Task: estimate the r2SCAN molecular dynamics result for one impact of a neutral 15 eV Ar atom on initially clean buckled-dimer Si(100)-p(2×2) with 10.2 Cl atoms added per nm² (incidence angle 0° from the normal, aiming point displaced 0.1 Å from the centre of the widest gap between the outermost atoms, closest approach of the incident line 0.29 Å to Cl 1.1 Å down and 0.60 Å to Si 3.0 Å down from the top, substrate temperature 0 K, depths taken below the uppermost host atom, with negative values above it) (remark: one trajectory, not a mean).
Answer: slab kinetic energy at 1.3 fs 0.00 eV, slab kinetic energy at 8.9 fs 0.00 eV, slab kinetic energy at 16.7 fs 0.02 eV, slab kinetic energy at 25.2 fs 1.02 eV, slab kinetic energy at 29.7 fs 3.57 eV and slab kinetic energy at 53.5 fs 11.44 eV

Task: estimate the ωB97M-V/SMD//B3LYP-D4 result for Si-C bond scission in Si(OSiH3)2(OH)-CH3 (low-k SiCOH cluster model) by aqueous F⁻ in the presence of NH4⁺ (extra explicit H2O: 3, etchant: 1 mol/L, preassociated, mechanism: associative, path: alternative to lowest found) (remark: this method missed its lab check).
Answer: effective activation Gibbs energy at 25 °C (maximum rise above the lowest preceding minimum, reactants included) 176.8 kJ/mol